Simulation summary

substitutional N on the O site in amorphous In-Ga-O (In:Ga = 3:1), n-type limit (E$_F$ at the CBM), references ½N$_2$ and ½O$_2$ by HISS (remark: a learned potential made the glass; not checked against measurements, and a related check on crystals missed) → standard deviation over sites of the formation energy (charge +1) 0.45 eV, standard deviation over sites of the formation energy (charge -1) 0.36 eV
interstitial O in amorphous In-Zn oxide (In:Zn = 2:1), Fermi level at the conduction band minimum, against ½O2 by DD-PBE0 (remark: a learned potential made the glass; not checked against measurements, and a related check on crystals missed) → standard deviation over sites of the formation energy (charge 0) 0.21 eV, standard deviation over sites of the formation energy (charge -2) 0.22 eV
F occupying the oxygen site in amorphous 2:1:1 In-Ga-Zn oxide, n-type limit (E$_F$ at the CBM), references ½F$_2$ and ½O$_2$ by DD-PBE0 (remark: a learned potential made the glass; not checked against measurements; the sites that gave a value needn't be typical; some sites trap no further electrons; some of its traps are shallow in r2SCAN, and may ionise in a larger cell) → standard deviation over sites of the formation energy (charge -1) 0.96 eV
interstitial oxygen in amorphous InGaZnO$_4$ quenched at 3 K/ps, Fermi level at the conduction band edge, relative to ½O$_2$ by r2SCAN meta-GGA (remark: a learned potential made the glass; not checked against measurements, and a related check on crystals missed) → standard deviation over sites of the formation energy (charge 0) 0.20 eV, standard deviation over sites of the formation energy (charge -2) 0.25 eV
interstitial H in amorphous In2O3, Fermi level at the conduction band minimum, against ½H2 by r2SCAN meta-GGA (remark: a learned potential made the glass; not checked against measurements; some of its traps are shallow in r2SCAN, and may ionise in a larger cell) → standard deviation over sites of the formation energy (charge -1) 0.48 eV
substitutional H on an O site in amorphous indium zinc oxide (In/Zn = 1/2), n-type limit (E$_F$ at the CBM), references ½O$_2$ and ½H$_2$ by HSE06 (relaxed in HSE06) (remark: a learned potential made the glass; not checked against measurements) → standard deviation over sites of the formation energy (charge +1) 0.27 eV
F occupying the oxygen site in amorphous 10:1:1 In-Ga-Zn oxide, n-type limit (E$_F$ at the CBM), references ½F$_2$ and ½O$_2$ by DD-PBE0 (remark: a learned potential made the glass; not checked against measurements; some sites trap no further electrons) → standard deviation over sites of the formation energy (charge +1) 0.26 eV
one H substituting for O in amorphous In-Ga-Zn oxide (In:Ga:Zn = 1:3:2), n-type limit (E$_F$ at the CBM), references ½O$_2$ and ½H$_2$ by DD-PBE0 (remark: a learned potential made the glass; not checked against measurements; some of its traps are shallow in r2SCAN, and may ionise in a larger cell) → standard deviation over sites of the formation energy (charge -1) 0.51 eV
an O vacancy holding one H in amorphous In-Ga-Zn oxide (In:Ga:Zn = 5:1:3), Fermi level at the conduction band minimum, against ½O2 and ½H2 by r2SCAN meta-GGA (remark: a learned potential made the glass; not checked against measurements; some of its traps are shallow in r2SCAN, and may ionise in a larger cell) → standard deviation over sites of the formation energy (charge -1) 0.32 eV
substitutional Cl on the O site in amorphous In-Ga-O (In:Ga = 2:1), n-type limit (E$_F$ at the CBM), references ½Cl$_2$ and ½O$_2$ by DD-PBE0 (remark: a learned potential made the glass; not checked against measurements; some sites trap no further electrons; some of its traps are shallow in r2SCAN, and may ionise in a larger cell) → standard deviation over sites of the formation energy (charge -1) 0.63 eV
F occupying the oxygen site in amorphous 4:1:1 In-Ga-Zn oxide, n-type limit (E$_F$ at the CBM), references ½F$_2$ and ½O$_2$ by DD-PBE0 (remark: a learned potential made the glass; not checked against measurements; some sites trap no further electrons) → standard deviation over sites of the formation energy (charge +1) 0.29 eV
substitutional H on an O site in amorphous indium zinc oxide (In/Zn = 1/1), n-type limit (E$_F$ at the CBM), references ½O$_2$ and ½H$_2$ by HISS (remark: a learned potential made the glass; not checked against measurements; some of its traps are shallow in r2SCAN, and may ionise in a larger cell) → standard deviation over sites of the formation energy (charge -1) 0.82 eV